Crystal & Symmetry & Case & Functional & Remark & Result & measured \\
\hline
RuFeCTe & Pmn21 & sheet, 2 layers & PBE+D3(BJ) & - & E_vac − EF 4.2 eV & - \\
chromatite (calcium chromate) & - & (110) face, d_slab = 10.4 Å & WC & doubtful & EA 5.0 eV & - \\
rhombohedral antimony selenide & - & neutral Cu_i center, supercell size: 35 atoms, chemical potential limit: Sb-rich & PET-OMAD-S+D3(BJ) (machine-learned potential) & - & ΔEf 0.8 eV & - \\
CuAu-I-type GaSb0.5As0.5 & - & Zn_Ga center, site fraction 1/16 & PBE+D3 & doubtful: it includes the strain energy of another functional's geometry & ΔE_sub 0.5 eV & - \\
orthorhombic TiMoSi4(110) surface & #22 & d_slab = 8.1 Å & DFT (PBEsol) & - & mean NN distance 2.480 Å; vertical distance between the film's topmost and bottommost nuclei 7.275 Å; shortest interatomic distance d_min 2.424 Å & - \\
3R-molybdenum ditelluride & - & Fe_Mo center, 14.3% Fe-doped & optB88-vdW & - & calculated HOMO-LUMO energy gap ΔEHL 0.076 eV & - \\
niobium (Nb) & - & Sc_Nb center, site fraction 1/32 & DFT (PBE) & - & electronic density of states near the Fermi level (within about 0.4 eV) 1.414 states/eV per atom & - \\
rhombohedral IGZO (InGaZnO4) & #160 & neutral Ga_In center, 28-atom supercell & WC & - & calculated widest band gap in the vicinity of the Fermi level 1.096 eV; calculated HOMO-LUMO energy gap ΔEHL 1.096 eV & undoped InGaZnO4 (R-3m): band gap = 3.5 eV (single crystal) \\